{"formula": "amorphous InGaZnO4", "case": "O atom (bonded to 1 In and 2 Ga; 2.92 Å from the defect) at an O vacancy holding one H (charge -1; as H on metal; the missing O was bonded to 1 In, 1 Ga and 1 Zn; nearest metals In at 1.9 Å, Ga at 2.1 Å, Zn at 2.1 Å, Ga at 2.8 Å and Ga at 3.2 Å)", "xc": "DFT (r2SCAN)", "remark": "not checked against measurements; a learned potential made the glass; it may ionize in a larger cell; metals trap two of the electrons, and in HSE06 such forms are almost never as stable as charge +1; without the cell's charged background, about 0.2 eV higher per unit of positive charge; with the core hole its sign may differ", "initial-state O 1s binding-energy shift (relative to its element's mean in the defect-free film) [eV]": 0.27, "initial-state O 1s binding-energy shift (relative to the same atom without the defect) [eV]": 0.02}